Simulation summary

Formula  Symmetry  Method  Result
In₇Sr  No. 225  r²SCAN  In 5s PDOS per atom integrated over occupied states 1.4; In 5s-band center vs. E_F (occupied states) -4.63 eV; In 5p PDOS per atom integrated over occupied states 1.8; In 5p-band center vs. E_F (occupied states) -2.98 eV
Ga₂AgY  No. 63  r²SCAN  electric field gradient V_zz at Y 1.61 ×10²¹ V/m²; Y-site field-gradient asymmetry parameter 0.14; electric field gradient V_zz at Ag -1.13 ×10²¹ V/m²; Ag-site field-gradient asymmetry parameter 0.51; electric field gradient V_zz at Ga 2.53 ×10²¹ V/m²; Ga-site field-gradient asymmetry parameter 0.12
Y4Bi2AsS  P2/m  r2SCAN+rVV10  average interband ε₂ between 800 and 2500 nm 4.8
La₄SbSeS₂  No. 10  r2SCAN+rVV10  incompressibility 75 GPa
C₁₆H₁₀O₆  No. 14  r2SCAN+rVV10  C 2p PDOS per atom integrated over occupied states 2.6; DOS-weighted average of E − E_VBM over occupied C 2p states -4.36 eV; H 1s PDOS per atom integrated over occupied states 0.6; DOS-weighted average of E − E_VBM over occupied H 1s states -5.27 eV; O 2p PDOS per atom integrated over occupied states 4.6; DOS-weighted average of E − E_VBM over occupied O 2p states -3.58 eV
C₁₀H₁₈O₄  No. 2  r2SCAN+rVV10  mean Bader atomic volume of carbon 7.8 Å³; mean Bader atomic volume of hydrogen 6.4 Å³; mean Bader atomic volume of oxygen 15.4 Å³
CoLa₂F₈  No. 12  r2SCAN+U  mean atomic volume 15.3 A^3/atom
FeScP  No. 189  r²SCAN  real part of the dielectric constant at a wavelength of 633 nm 7.3; dielectric loss factor ε″ at 633 nm wavelength 18
Sc2V4Co3C3  C2/c  r²SCAN  Sc 3d PDOS per atom integrated over occupied states 1.9; Sc 3d-band center vs. E_F (occupied states) -2.49 eV; V 3d PDOS per atom integrated over occupied states 3.9; V 3d-band center vs. E_F (occupied states) -2.62 eV; Co 3d PDOS per atom integrated over occupied states 7.7; Co 3d-band center vs. E_F (occupied states) -2.51 eV
CuIrMg₂  No. 123  r²SCAN  lightness (L*) 83; redness (a*) 2; CIELAB b* 2; CIELAB chroma C* 3
AgPt₂Sc₄  No. 166  r²SCAN  mean Bader atomic volume of scandium 11.8 Å³; mean Bader atomic volume of platinum 35.3 Å³; mean Bader atomic volume of silver 22.1 Å³
Ti₃TeCl₇  No. 156  r2SCAN+U+rVV10  incompressibility 16 GPa